1. Si(100)-(2×1):Cl with one Cl on each dimer atom, etch step (*Si)SiCl3 + *Si-Cl → *Si-*Si + SiCl4(g) (SiCl4 leaving, with a neighbour's Cl; once the site has reacted with 2 Cl2), 1.18 nm² cell: HSE06-D3(BJ)//r2SCAN+rVV10 (remark: r2SCAN+rVV10 missed its lab check on barriers; includes the strain of a crowded layer) energy barrier 0.50 eV, reverse barrier from the adsorbed products 1.02 eV, overall barrier including desorption (largest rise from any state to a later one) 0.50 eV
2. a-SiO₂ with 4.1 OH/nm², reaction O-H* + O-GaEt2* → (O)2GaEt* + C2H6 (later ligand exchange; following O-H* + GaEt3 → O-GaEt2* + C2H6; the grafted Ga is bonded to one O and one OH of the surface), 1.45 nm² cell: r2SCAN+rVV10 (remark: this method missed its lab check on barriers; one patch of a glass that a learned potential made) activation energy E_a 1.03 eV, reverse barrier from the adsorbed products 1.61 eV